Calculated properties

Compound & Symmetry & Case & Theory & Remark & E_vac − EF [eV] \\
\hline
HfPdSi(010) surface & P2₁/m, monoclinic & 7.8 Å thick layer & r2SCAN+D3(BJ) & - & 4.42 \\
Ta₂WMoC₄(112̄0) surface & P3m1, trigonal & 5.9 Å thick layer & r2SCAN+SOC & - & 4.28 \\
Sb₂S₂Te & R3m, rhombohedral & two-dimensional crystal, 3 layers thick & vdW-DF3-opt2 & doubtful & 4.31 \\
Ta₂RuFe₃(101̄0) surface & P6₃/mmc, hexagonal & 12.4 Å thick layer & HSE12 & doubtful & 4.21 \\
TaPt2 & I4/mmm & (110) surface, 7.2 Å film & HSE03+SOC & - & 4.91 \\
MgNiP(100) surface & P4/nmm, tetragonal & 9.4 Å thick layer & r²SCAN & - & 4.18 \\
SrAg2In5 & Immm & (100) surface, 11.0 Å film & r²SCAN & - & 3.98 \\
BaCaZn(110) surface & P4/nmm, tetragonal & 10.9 Å thick layer & BEEF-vdW & - & 2.77 \\